First-principles data

1. Ru (space group P63/mmc), Al-F pair (Al on Ru's site and F off-centre on a vacant Ru site), 96-site supercell, 3.46 Å apart, on lattice sites 3.79 Å apart, sharing 2 host neighbours, F beside 3 Ru: PBEsol on rescaled r²SCAN geometries (remark: the same calculation in r2SCAN missed its lab check on indium's pairs in Cu and Ag; may include binding to the vacancy beside F; the interaction reaches far, so further shells and periodic images may matter) binding energy (positive if they attract) -0.034 eV
2. cubic copper (space group Fm-3m, no. 225), Mn-S pair (Mn on Cu's site and S on Cu's site), supercell size: 108 sites: DFT-r2SCAN (remark: this method missed its lab check on indium's pairs in Cu and Ag) binding energy (of the most stable configuration found, positive if they attract) 0.107 eV
3. cubic molybdenum (space group Im-3m, no. 229), Si-F pair (Si on Mo's site and F off-centre on a vacant Mo site), 108-site supercell, pair separation 4.64 Å, lattice-site separation 4.46 Å, 1 common host neighbor, F coordinated by 5 Mo: RPBE on rescaled r²SCAN geometries (remark: the same calculation in r2SCAN missed its lab check on indium's pairs in Cu and Ag; may include binding to the vacancy beside F; may not be converged with the k-mesh) binding energy (positive if they attract) -0.043 eV
4. cubic aluminum (space group Fm-3m, no. 225), Cu-B pair (Cu on Al's site and interstitial B), supercell size: 108 sites: PBEsol on rescaled r²SCAN geometries (remark: not checked against measurements; may not be converged with the k-mesh) binding energy (of the most stable configuration found, positive if they attract) 0.046 eV